DFT results

With DD-PBE0 on HSE06 geometries, we obtain for a complex of a vacant In site and a Sn-on-In substitution in bixbyite In₂O₃ (Ia3̄) (charge -1, spin 1/2, on the In site with 6 O at a mean 2.18 Å and the In site with 6 O at a mean 2.19 Å, about C1 symmetry, nucleus: In with 6 O at 2.08 to 2.28 Å, 2.28 Å from the atom with the most spin) (remark: this charge is never the stable one) a NQCC of ¹¹⁵In of -113 MHz and a spin density integrated over the atom's Voronoi cell of -0.006 electrons.

With DD-PBE0 on HSE06 geometries, we obtain for an oxygen–indium divacancy in monoclinic ZnGaInO₄ (P2/m) (Ga and Zn ordered in rows, charge 0, spin 1/2, on the In site with 6 O at a mean 2.19 Å and the O site with 3 In and 1 Zn at a mean 2.12 Å, about Cs symmetry, nucleus: In with 6 O at 2.12 to 2.28 Å, 3.99 Å from the atom with the most spin, mean of 2 alike) a NQCC of ¹¹⁵In of -137 MHz and a spin density integrated over the atom's Voronoi cell of 0.000 electrons.